First-principles data

Within anisotropic Eliashberg theory in PBEsol, with spin-orbit coupling, TiTa3 (R3m) is found to have a Tc within anisotropic Migdal-Eliashberg theory (SOC included) of 9.8 K.
Within anisotropic Eliashberg theory in PBEsol, with spin-orbit coupling, Th₂CN (R3̄m) is found to have a Tc within anisotropic Migdal-Eliashberg theory (SOC included) of 14.9 K.